Calculations on neutral Pt<sub>Fe</sub> (next to 4 Co and 10 Fe) in PtCo<sub>2</sub>Fe<sub>9</sub> (P4/mmm, #123) (24-atom host supercell, chemical potentials taken from the elemental phases) with PET-OMat-S (machine-learned potential) yield a formation enthalpy of -0.18 eV.
Calculations on the (001) surface of Cr<sub>2</sub>ReO<sub>6</sub> (P4<sub>2</sub>/mnm, #136) (slab thickness = 9.0 Å) with CHGNet 0.3.0 (machine-learned potential) yield a surface energy γ of 0.86 J/m^2.
With r2SCAN, we obtain for neutral Va<sub>Al</sub> in AlMg<sub>2</sub>Ca<sub>3</sub> (Cmmm, #65) (simulation box of 36 atoms) an average outward displacement of the defect's nearest neighbors of 0.008 angstrom and a greatest distance moved by any host atom of 0.155 angstrom.
With HSE06, we obtain for the (100) surface of PdAu4In (C2/m) (17.4 Å film) (remark: doubtful: it includes the strain energy of another functional's geometry) a surface energy γ of 0.99 J/m^2.
With PET-OMat-S (machine-learned potential), we obtain for the (11-20) surface of BiCuSr (R3m, #160) (slab thickness = 4.6 Å) a surface energy γ of 0.44 J/m^2.
With r²SCAN+D3(BJ)-ATM, we obtain for a sheet of ZrF4 (Ccce) (3 layers) a VBM depth below vacuum of 10.35 eV.
With SG4, we obtain for Ag<sub>Rh</sub> (next to 10 Ir and 2 Rh) in Rh<sub>3</sub>Ir<sub>5</sub> (Cmmm, #65) (1 out of 12) a N(E) within ~0.4 eV of E<sub>F</sub> of 1.124 states/eV per atom.
Calculations on Mo<sub>3</sub>V<sub>3</sub>Sb<sub>2</sub> (R32, #155) with PET-OMAD-S (machine-learned potential) yield a G<sub>H</sub> of 109.9 GPa, an E<sub>VRH</sub> of 279.3 GPa, a stiffness matrix element C11 of 345.2 GPa, a stiffness matrix element C12 of 127.9 GPa, a stiffness matrix element C13 of 138.7 GPa and a stiffness matrix element C33 of 331.2 GPa.
Calculations on neutral Hf<sub>Ir</sub> in Al<sub>5</sub>IrHf (P4/mmm, #123) (simulation box of 56 atoms) with PBEsol yield a N(E) within ~0.4 eV of E<sub>F</sub> of 0.383 states/eV per atom.
With HSE06+D3, we obtain for a sheet of Sb2AsSe2 (C2/m) (2 layers) a calculated VBM–CBM gap of 0.92 eV.
With PBEsol, we obtain for ZnAu<sub>4</sub>LaMg<sub>2</sub> (R-3m, #166) a stiffness matrix element C33 of 110.9 GPa, a stiffness matrix element C44 of 17.57 GPa, a ν<sub>VRH</sub> of 0.381, an isotropic aggregate V<sub>P</sub> of 3.303 km s⁻¹, a transverse sound velocity v<sub>t</sub> of the polycrystalline aggregate of 1.451 km s⁻¹ and a Debye temperature from elastic constants of 180.8 K.
Calculations on Fe<sub>Zn</sub> (4-fold site) in ordered inverse spinel dizinc titanate (1 out of 8) with TASK (remark: doubtful) yield a calculated largest spacing between adjacent energy levels near the Fermi level of 2.623 eV. Experiment gives undoped Zn2TiO4 (cubic inverse spinel, Fd-3m) an optical gap of 3.56 eV (direct Tauc plot, phase assigned within multiphase powder, diffuse reflectance Tauc plot).